DFT results

According to RPBE, IrO2 (space group P4_2/mnm) (rutile-type structure, in shear on (010) along [001], other stresses relaxed) has a true shear stress (at 1.4% shear strain) of 1.52 GPa, a true shear stress (at 3.5% shear strain) of 3.81 GPa, a true shear stress (at 7% shear strain) of 7.61 GPa, a true shear stress (at 10.5% shear strain) of 11.4 GPa, a true shear stress (at 14% shear strain) of 15.1 GPa and a true shear stress (at 17.5% shear strain) of 18.7 GPa.
At the TASK on r²SCAN+rVV10 geometries level, 2H-stacked MoSe2 (P63/mmc) in which fluorine substitutes for 1% of the selenium atoms (impurity density 3.2×10²⁰ cm⁻³) (bulk layered crystal, periodic array of neutral dopants, at the undoped r2SCAN+rVV10 lattice, site symmetry m, no spin-orbit coupling) (remark: not checked against measurements; another form is close in energy, and other methods may prefer it) shows a share of the conduction band edge on F of 0.8 % and a spin splitting of the conduction band edge (minority minus majority) of 0.005 eV.